Calculated properties

We ran r2SCAN with HSE06 band edges + a polaron self-interaction correction on the point defect Na(i) in HZO (No. 4) (alloy with ordered site occupancies, growth conditions best suited to forming the defect, μ_Na − μ_Na(elemental) = -0.13 eV) (remark: a lower state may be missing; not checked against measurements) and found that its formation energy at the VBM for charge state 0 is 4.19 eV. We ran r2SCAN+rVV10 with HSE06 band edges on the point defect Ir(W) in 2H-tungsten diselenide (No. 194) (dopant-favourable growth limit, (Δμ_Ir, Δμ_W) = (-0.22, -0.81) eV with respect to the elements) (remark: not checked against measurements) and found that its formation energy at the VBM for charge state +1 is 2.01 eV, its formation energy at the VBM for charge state 0 is 2.68 eV, its formation energy at the VBM for charge state -1 is 3.60 eV and its formation energy (E_F = E_g/2) is 2.68 eV. We ran r2SCAN with HSE06 band edges + a polaron self-interaction correction on B on Si's site in α-Si3N4 (P31c) (on the 6c site with 4 N neighbours at a mean 1.73 Å, in the growth that favours it most, with chemical potentials relative to the elements of -1.72 eV for B and -1.6 eV for Si) (remark: not checked against measurements) and found that its formation energy at the VBM for charge state 0 is 3.04 eV. We ran r2SCAN with HSE06 band edges + a polaron self-interaction correction on the point defect Na(i) in zirconia (No. 29) (best-case growth conditions for incorporation, μ_Na = -0.15 eV with the elemental standard state as zero) (remark: a lower state may be missing; not checked against measurements) and found that its formation energy at the VBM for charge state 0 is 4.03 eV. When the point defect Gd(In) in bixbyite indium oxide (No. 206) (at the 24d position, 6 × O at ⟨d⟩ = 2.19 Å, dopant-favourable limit of the growth conditions (Δμ_Gd = -4.81 eV, Δμ_In = -0.02 eV, zero = pure element)) is calculated with r2SCAN with HSE06 band edges (remark: the guest's 4f shell is frozen; not checked against measurements), the formation energy at the VBM for charge state 0 is 0.49 eV and the formation energy (E_F = E_g/2) is 0.49 eV. We ran r2SCAN with HSE06 band edges on the point defect Ni(i) in fluorite calcium fluoride (best-case growth conditions for incorporation, μ_Ni = 0 eV with the elemental standard state as zero) (remark: a lower state may be missing; the guest may have taken a host atom's site; not checked against measurements) and found that its formation energy at the VBM for charge state -1 is 13.65 eV. When interstitial Mg in 2H-WS2 (P63/mmc) (in the growth that favours it most, with chemical potentials relative to the elements of -2.03 eV for Mg) is calculated with r2SCAN+rVV10 with HSE06 band edges (remark: a lower state may be missing; not checked against measurements), the formation energy at the VBM for charge state +2 is 0.87 eV, the formation energy at the VBM for charge state +1 is 2.11 eV, the formation energy at the VBM for charge state 0 is 3.58 eV and the formation energy (E_F = E_g/2) is 2.45 eV. When the point defect B(Se) in zincblende zinc selenide (dopant-favourable growth limit, (Δμ_B, Δμ_Se) = (0, -1.7) eV with respect to the elements) is calculated with r2SCAN with HSE06 band edges (remark: an unsure finite-size correction; not checked against measurements), the formation energy at the VBM for charge state -3 is 9.92 eV. We ran r2SCAN with HSE06 band edges on the point defect Si(O) in wurtzite beryllium oxide (No. 186) (dopant-favourable growth limit, (Δμ_Si, Δμ_O) = (0, -5.95) eV with respect to the elements) (remark: not checked against measurements) and found that its formation energy at the VBM for charge state +1 is 4.54 eV, its formation energy at the VBM for charge state 0 is 9.50 eV, its formation energy at the VBM for charge state -1 is 15.39 eV and its formation energy at the VBM for charge state -2 is 22.11 eV. We ran r2SCAN with HSE06 band edges on the point defect As(i) in hafnium oxide (No. 29) (best-case growth conditions for incorporation, μ_As = 0 eV with the elemental standard state as zero) (remark: a lower state may be missing; not converged with the cell's size; not checked against measurements) and found that its formation energy at the VBM for charge state +3 is -1.90 eV and its formation energy (E_F = E_g/2) is 7.22 eV. When the point defect Zn(i) in cubic scandium oxide (best-case growth conditions for incorporation, μ_Zn = 0 eV with the elemental standard state as zero) is calculated with r2SCAN with HSE06 band edges (remark: a lower state may be missing; not checked against measurements), the formation energy at the VBM for charge state +2 is -3.37 eV, the formation energy at the VBM for charge state +1 is 1.27 eV, the formation energy at the VBM for charge state 0 is 5.40 eV, the formation energy at the VBM for charge state -1 is 10.65 eV, the formation energy at the VBM for charge state -2 is 15.77 eV and the formation energy (E_F = E_g/2) is 2.33 eV. We ran hybrid DFT (HSE06) on interstitial Ta in B-Nb2O5 (C2/c) (with the pure elements as reservoirs) (remark: a lower state may be missing; the guest may have taken a host atom's site; a hybrid suits this metal reservoir poorly; not checked against measurements) and found that its formation energy at the VBM for charge state +3 is -11.66 eV and its formation energy at the VBM for charge state +2 is -8.13 eV. We ran r2SCAN with HSE06 band edges on the point defect Ar(i) in beta-gallium oxide (best-case growth conditions for incorporation, μ_Ar = 0 eV with the elemental standard state as zero) (remark: a lower state may be missing; the guest may have taken a host atom's site; not checked against measurements) and found that its formation energy at the VBM for charge state +2 is 2.58 eV. We ran r2SCAN with HSE06 band edges on the point defect Ta(La) in hexagonal lanthanum oxide (dopant-favourable growth limit, (Δμ_Ta, Δμ_La) = (0, -1.69) eV with respect to the elements) (remark: not checked against measurements) and found that its formation energy at the VBM for charge state +2 is -5.89 eV, its formation energy at the VBM for charge state +1 is -1.67 eV, its formation energy at the VBM for charge state 0 is 2.65 eV, its formation energy at the VBM for charge state -1 is 7.32 eV, its formation energy at the VBM for charge state -2 is 11.87 eV and its formation energy at the VBM for charge state -3 is 16.62 eV. When Si on Mo's site in 2H-MoS2 (P63/mmc) (in the growth that favours it most, with chemical potentials relative to the elements of -0.26 eV for Si and -0.98 eV for Mo) is calculated with r2SCAN+rVV10 with HSE06 band edges (remark: the defect may not keep this charge in a larger cell; not checked against measurements), the formation energy at the VBM for charge state +1 is 3.81 eV. We ran r2SCAN with HSE06 band edges on the point defect P(In) in indium gallium zinc oxide (No. 160) (dopant-favourable growth limit, (Δμ_P, Δμ_In) = (-1.35, -0.02) eV with respect to the elements) (remark: not checked against measurements) and found that its formation energy at the VBM for charge state +2 is -1.92 eV and its formation energy (E_F = E_g/2) is 1.11 eV. We ran r2SCAN with HSE06 band edges + a polaron self-interaction correction on Bi on Si's site in Si2ON2 (Cmc21) (in the growth that favours it most, with chemical potentials relative to the elements of 0 eV for Bi and -1.69 eV for Si) (remark: not converged with the cell's size; not checked against measurements) and found that its formation energy at the VBM for charge state 0 is 6.29 eV. We ran hybrid DFT (HSE06) on the point defect P(i) in wurtzite zinc oxide (Δμ_i = 0 for all elements, relative to the elemental phases) (remark: a lower state may be missing; the guest may have taken a host atom's site; not checked against measurements) and found that its formation energy at the VBM for charge state +4 is -5.10 eV. When the point defect Hf(Si) in alpha-quartz silica (No. 154) (dopant-favourable growth limit, (Δμ_Hf, Δμ_Si) = (-2.59, 0) eV with respect to the elements) is calculated with r2SCAN with HSE06 band edges + a polaron self-interaction correction (remark: not converged with the cell's size; not checked against measurements), the formation energy at the VBM for charge state +1 is 0.95 eV. When the point defect As(Sc) in ScAl7N8 (No. 8) (atomically ordered alloy, growth limit most favourable to defect formation, arsenic and scandium chemical potentials of 0 and -3.33 eV, respectively, measured from the elements) is calculated with r2SCAN with HSE06 band edges (remark: the host itself is unstable; the chemical potentials are unsure; an unsure finite-size correction; not checked against measurements), the formation energy at the VBM for charge state -3 is 18.34 eV and the formation energy at the VBM for charge state -4 is 23.96 eV. We ran r2SCAN with HSE06 band edges + a polaron self-interaction correction on In on Ti's site in rutile TiO2 (P42/mnm) (in the growth that favours it most, with chemical potentials relative to the elements of -3.01 eV for In and -7.76 eV for Ti) (remark: not checked against measurements) and found that its formation energy at the VBM for charge state 0 is 2.35 eV. We ran r2SCAN with HSE06 band edges + a hydrogenic model with r2SCAN's band mass on the point defect B(Si) in GeSi3 (No. 115) (ordered alloy, Wyckoff position 1c coordinated by 4 Si atoms at 2.36 Å on average, in the growth limit that minimizes the defect formation energy, with B and Si chemical potentials of -0.06 and 0 eV referenced to the pure elements) (remark: not checked against measurements) and found that its formation energy at the VBM for charge state 0 is 1.17 eV. We ran r2SCAN with HSE06 band edges on the point defect Bi(C) in β-silicon carbide (dopant-favourable growth limit, (Δμ_Bi, Δμ_C) = (0, -0.59) eV with respect to the elements) (remark: not converged with the cell's size; not checked against measurements) and found that its formation energy at the VBM for charge state +2 is 6.35 eV, its formation energy at the VBM for charge state +1 is 6.69 eV and its formation energy (E_F = E_g/2) is 7.80 eV.